| compound | symmetry | system | theory | trap level Et − Ev (+/0) [eV] | donor ionization energy (+/0) [eV] |
|---|---|---|---|---|---|
| spinel zinc gallate | Fd-3m | Si_{Ga} | r²SCAN with HSE06 band edges | 4.37 | 0.03 |